Computed values

Task: estimate the LDA result for a 2D form of Hf1 I6 Na2 [R-3, #148] (1 layer).
Answer: electron affinity 4.38 eV

Q: What does HSE give for Sr2Pd3AlSi4 [P-4m2]?
A: The density of states within about 0.4 eV of the Fermi level is 0.306 states/eV per atom.

Task: estimate the HSE result for La5Y3S8 [R-3m].
Answer: calculated gap between filled and empty levels 0.000 eV

Q: What does GGA-PBEsol give for a zinc atom occupying a cobalt lattice site (Zn_Co) in inverse Heusler Mn2CoGe (12.5% Zn) (remark: doubtful)?
A: The lattice constant a is 5.672 Å, the mean distance from the doped site to its 8 nearest neighbours is 2.500 Å and the change in volume per atom is 1.296 %.

Task: estimate the r²SCAN+rVV10 result for the neutral cadmium self-interstitial (Cd_i) in Cd5 S1 Te5 Zn1 [Pmm2, #25] (24-atom cell).
Answer: largest spin moment on one atom 0.023 μB

Task: estimate the r²SCAN result for a tin atom occupying a tantalum lattice site (Sn_Ta) in rhombohedral double perovskite Ba2BiTaO6 (1 in 4).
Answer: largest spin moment on one atom 0.070 μB

Task: estimate the GGA-PBEsol result for the (11-20) surface of Cr1 F6 Tl2 [P-3m1, #164] (8.7 Å film).
Answer: net magnetic moment 0.22 μB per atom

Q: What does GGA-PBEsol give for the (010) surface of TiFeSi [Pnma] (5.8 Å film)?
A: The work function is 4.65 eV.

Q: What does GGA-PBEsol give for a neutral rhodium vacancy (V_Rh) in a sheet of Nb2 Rh1 S6 (45-atom cell)?
A: The density of states within about 0.4 eV of the Fermi level is 0.442 states/eV per atom.

Q: What does HSE give for the (10-10) surface of Cd2 Mg1 Se3 [P-3m1, #164] (6.8 Å film)?
A: The mean distance to the nearest neighbour is 2.551 Å, the distance between the film's outermost nuclei is 5.391 Å and the shortest distance between two atoms is 2.537 Å.

Task: estimate the GGA-PBEsol result for Al3 As1 P1 Sb1 [C222, #21] (remark: doubtful).
Answer: mean electronic relative permittivity 10.13 and long-wavelength refractive index (mean over directions) 3.183

Q: What does HSE12 give for the (110) surface of Be1 Cd2 O3 [Cmc2_1, #36] (15.0 Å film)?
A: The calculated band gap is 2.17 eV.

Task: estimate the TASK result for a 2D form of Cl4 Li1 Tl1 [C2/m, #12] (3 layers).
Answer: ionization potential 8.66 eV

Q: What does r²SCAN+SOC give for Co1 Ga2 [P2_1/m, #11]?
A: The density of states within about 0.4 eV of the Fermi level is 0.377 states/eV per atom.

Task: estimate the r²SCAN result for the (100) surface of ordered Mg0.4Zn0.6Se [I-4m2, #119] (6.1 Å film).
Answer: calculated band gap 2.34 eV

Task: estimate the r²SCAN result for the (110) surface of RhCo4 [I4/mmm] (5.4 Å film).
Answer: surface energy 2.35 J/m²